Computed values

crystal	system	theory	remark	standard deviation σ of the entire In, Ga and H hyperfine pattern in ESR [mT]	root-mean-square width of the entire electron spin resonance spectrum arising from indium, gallium and hydrogen hyperfine interactions (neglecting the nucleus that broadens it most) [mT]	spin participation ratio (as a fraction of a cell of about 160 atoms)
amorphous 1:1:2 indium-gallium-zinc oxide	O vacancy (charge +1; the missing O was bonded to 2 Ga and 1 Zn; nearest metals Ga at 1.9 Å, Zn at 2.6 Å, Ga at 2.9 Å, Zn at 3.1 Å and Zn at 3.2 Å)	HSE06 on r2SCAN geometries	not checked against measurements; a learned potential made the glass; this form is never the stable one in HSE06	83.4	6.9	0.027